DFT results

At the rev-vdW-DF2 level, CH2CHCHCH2-precovered Mo(110) (1.8 CH2CHCHCH2 per nm²) with adsorbed OH (surface cell area 1.12 nm²) (remark: the layer has a lower arrangement that the search missed) shows a smallest bond length between O of the adsorbate and Mo of the surface of 2.11 Å and a r(O–H) within the adsorbate of 0.97 Å.